{"compound": "SrAu2Ge2", "space_group": "I4/mmm, #139", "method": "rev-vdW-DF2", "formation energy [eV/atom]": -0.45}
{"compound": "Ga6N5As", "space_group": "P31m, #157", "method": "PBEsol", "formation energy [eV/atom]": -0.40}
{"compound": "HfIrCu", "space_group": "Cmcm, #63", "method": "PET-MAD-S 1.6 (machine-learned potential)", "formation energy [eV/atom]": -0.65}
{"compound": "AgPt2Cu", "space_group": "Pmmm", "method": "r2SCAN", "formation energy [eV/atom]": -0.02}